Simulation summary

formula & symmetry & system & theory & result \\
\hline
BaPO3 & P21/c, no. 14 & +3% strain applied along the [100] axis & PBEsol & longest distance from Ba to its first shell of neighbours 2.972 Å; mean transverse strain -0.978 % \\
orthorhombic perovskite BaTiO3 & - & -2% biaxial strain parallel to (001) & PBE & longest distance from Ba to its first shell of neighbours 3.092 Å; strain normal to the (001) plane 1.164 % \\
Ba2LaNbO6 & C2/m, no. 12 & +3% strain applied along the [001] axis & PBE & longest distance from Ba to its first shell of neighbours 2.912 Å; mean transverse strain -0.944 % \\
Ba4GaTaO8 & C2/m, no. 12 & +1.2% strain applied along the [100] axis & PBE & longest distance from Ba to its first shell of neighbours 3.017 Å; mean transverse strain -0.358 % \\